- HgMg2S2Te in P3m1, +1% strain along [0001], no Poisson relaxation: revTPSS strain energy Es 0.608 meV per atom, uniaxial tensile stress (negative in compression) 0.740 GPa
- Co5Cu in P2/m, -1.5% biaxial strain in the (010) plane: PET-OMat-S (machine-learned potential) strain energy Es 5.512 meV per atom, mean in-plane stress σ∥ (positive = tensile) -5.387 GPa
- Fe3Co4Pd in Pm, -1.5% (001) biaxial strain: PET-OMat-S (machine-learned potential) strain energy Es 1.933 meV per atom, mean in-plane stress σ∥ (positive = tensile) -1.712 GPa
- TiTa2Ge2 in P4/mbm, +4.5% shear, axes [001] and [100]: PET-OMAD-S (machine-learned potential) strain energy Es 11.63 meV per atom, shear stress component 5.193 GPa
- Fe3Co2Ni7 in C2, -2% (001) biaxial strain: PET-OMat-S (machine-learned potential) strain energy Es 11.65 meV per atom, mean in-plane stress σ∥ (positive = tensile) -8.472 GPa
- PtCu3 in P4/nmm, +1.2% (001) biaxial strain: DFT (PBEsol) (remark: doubtful) strain energy Es 1.042 meV per atom
- stannite Cu2HgSnSe4 in I-42m, +1% biaxial strain in the (001) plane: r2SCAN meta-GGA strain energy Es 0.820 meV per atom, mean in-plane stress σ∥ (positive = tensile) 0.591 GPa
- Pt2AuSn4 in R-3m, +3% biaxial strain in the (0001) plane: PET-OMat-S (machine-learned potential) strain energy Es 16.10 meV per atom, mean in-plane stress σ∥ (positive = tensile) 3.590 GPa
- lead(II) zirconate in Amm2, +1.5% uniaxial deformation along [001]: CHGNet 0.3.0+D3(BJ) (machine-learned potential) strain energy Es 0.940 meV per atom, uniaxial tensile stress (negative in compression) 1.383 GPa
- Y6AsP4Bi in C2/m, +1.6% strain along [001], no Poisson relaxation: MACE-MPA-0 (machine-learned potential) strain energy Es 2.727 meV per atom, uniaxial tensile stress (negative in compression) 2.195 GPa
- IrAl8 in I4/mmm, -2.25% (110) biaxial strain: PET-OMAD-S (machine-learned potential) strain energy Es 9.079 meV per atom, mean in-plane stress σ∥ (positive = tensile) -4.484 GPa
- PdSn3 in Cmce, +3% biaxial strain parallel to (100), zero out-of-plane strain: r2SCAN meta-GGA (remark: doubtful) strain energy Es 22.13 meV per atom